| compound | space group | functional | remark | result |
|---|---|---|---|---|
| orthorhombic FeMnZr | Amm2, orthorhombic | r²SCAN | metallic, and in good metals electrons carry most of the heat | bulk/shear modulus ratio 1.40; P-wave velocity VP 5.40 km/s; transverse elastic wave velocity vt 3.27 km/s; vm 3.61 km/s; T_Debye 430 K; theoretical minimum κL 1.1 W m-1 K-1 |
| CaBi2MnO6 | R3 | r2SCAN+U | - | bulk/shear modulus ratio 4.67; P-wave velocity VP 4.12 km/s; transverse elastic wave velocity vt 1.68 km/s; vm 1.91 km/s; T_Debye 239 K; theoretical minimum κL 0.74 W m-1 K-1 |
| monoclinic IrLu3O7 | P21/m, monoclinic | HSE | - | calculated Eg 1.81 eV |
| orthorhombic MoNb2Ti3B4 | Amm2, orthorhombic | r²SCAN | - | DOS at the Fermi level 0.55 per eV per atom |